First-principles data

Crystal & Symmetry & Case & Theory & Result \\
\hline
hexagonal Mo3Ni2O8 & P63mc & nickel-site bismuth (6-fold site), 1-in-4 replacement & r²SCAN & net spin moment of the cell 5 μB \\
triclinic La2O9W2 & P-1 & tungsten-site rhodium (6-fold site), 1-in-4 replacement & r²SCAN & net spin moment of the cell 3 μB; largest spin moment on one atom 1.174 μB \\
monoclinic MnO4Ti & P21/c & oxygen-site sulfur (next to 1 Mn and 2 Ti), 1-in-24 replacement & r²SCAN & net spin moment of the cell 0.000 μB; largest spin moment on one atom 2.593 μB \\
TeO3 & R-3c & Li substituting for Te, 1 in 8 & vdW-DF2 & net spin moment of the cell 5 μB; largest spin moment on one atom 0.541 μB \\